DFT results

Crystal  Functional  Result
film of AuCu on AlN(0001)  r²SCAN  interface energy 1.81 J/m²
film of VRh3 on α-Ga2O3(11-20)  r²SCAN  interface energy 1.04 J/m²
Pnnm InS(010) on F-43m GaN(110)  r2SCAN+rVV10  work of separation 1.83 J/m²; shortest distance across 2.22 Å; interface dipole 1.64 eV
Sn(100) on PdCoO2(01−12) (delafossite structure)  r2SCAN+rVV10  spacing 1.92 Å